Computed values

rhombohedral Ga3InAs3Sb in R3m, rhombohedral by DFT-r2SCAN → formation energy -0.31 eV/atom
cubic SnCoIrMn in F-43m, cubic by DFT-PBEsol → bulk modulus 207 GPa
cinnabar (mercury sulfide) in P3221, trigonal by r2SCAN+D3(BJ) (remark: doubtful: two programs disagree under rev-vdW-DF2) → mean electron effective mass 0.59 m_e; vs experiment: HgS (β, F-43m): electron mass = 0.028 m_e
1T-NbS2 in P-3m1, +2.4% uniaxial strain along [1-100] by r2SCAN+rVV10 → calculated band gap 0.00 eV; vs experiment: unstrained NbS2 (phase not stated): band gap = 0 eV (a metal, no gap)
trigonal In3Fe2 in P-3m1, trigonal by AM05 → net magnetic moment 0.85 μB/atom
TaIr in Pm-3m by DFT (LDA) → formation energy -0.23 eV/atom
monoclinic PtNbTaS6 in Cm, monoclinic by DFT (LDA) → density of states within about 0.2 eV of the Fermi level 0.445 states/eV per atom
triclinic C20F18N4 in P-1, triclinic by rVV10 → volume 11.9 Å³/atom
hexagonal InAu4Pt in P-6m2, hexagonal by DFT-r2SCAN (remark: doubtful: it includes the strain energy of another functional's geometry) → formation energy -0.02 eV/atom
tetragonal VZr4Ge3 in I4/mcm, tetragonal by PET-OMat-S (machine-learned potential) → bulk modulus 125 GPa
CoNiCu2 in P-6m2 by DFT-HSE06 (remark: doubtful) → formation energy 0.00 eV/atom
Ti3NbRu2 in P4/mmm by DFT-r2SCAN → elastic constant C33 263.1 GPa, elastic constant C44 84.03 GPa, Poisson's ratio (Hill average) 0.303, longitudinal speed of sound in a polycrystal 6.175 km/s, transverse speed of sound in a polycrystal 3.283 km/s, elastic Debye temperature 438.8 K
monoclinic RhCs3F6 in C2/m, monoclinic by SevenNet-0 (machine-learned potential) → volume 22.3 Å³/atom
hexagonal InCo2 in P63/mmc, hexagonal by DFT-PBEsol (remark: without LO-TO splitting) → highest zone-center phonon frequency 272 cm-1
Ca2BiI in P3m1 by AM05 → volume 39.6 Å³/atom
TlInB2O6 in R-3, -3% biaxial strain in the (11-20) plane by HSE06@PBE → calculated band gap 3.32 eV
orthorhombic Al6Ir2Nb in Fmmm, orthorhombic by mBEEF → volume 14.5 Å³/atom
Mg2Ti2Ir2InAl in P-4m2, -1% biaxial strain in the (001) plane by G0W0+BSE → median energy of the optical transitions 2.713 eV
InAl2B2Sb4As in Imm2 by vdW-DF-C09 → hole mass (harmonic mean over directions) 0.153 m_e
trigonal Cu2LiF6 in P321, trigonal by DFT-r2SCAN → density of states within about 0.2 eV of the Fermi level 0.246 states/eV per atom, spin polarisation near the Fermi level -100 %, largest spin moment on one atom 1.013 μB
orthorhombic Sc3SbIn2F14 in Imm2, orthorhombic by DFT-r2SCAN (remark: doubtful) → mean electron effective mass 3.97 m_e
Zr3VGa2C2 in P-3m1 by DFT-r2SCAN → density of states within about 0.4 eV of the Fermi level 0.441 states/eV per atom
NaMnSb2 in P4/nmm by DFT (LDA) (remark: doubtful: it relaxed to a cell whose proportions differ from the given one's by over 8%) → formation energy 0.01 eV/atom
orthorhombic Al2Cu2AgNi3 in Pmmm, orthorhombic by DFT-r2SCAN → formation energy -0.25 eV/atom